First-principles data

Task: estimate the PBEsol (partly with r2SCAN force constants) + T-matrix and Boltzmann transport result for a Zn_{i} center in beta-Si3N4 (neutral, 1e20 defects/cm³, averaged over directions) (remark: the same calculation in r2SCAN missed its lab check; this method makes the pure crystal's conductivity far too high; rough, as an atom is too loosely held to be harmonic).
Answer: additional thermal resistivity at 300 K 4.4 m K/kW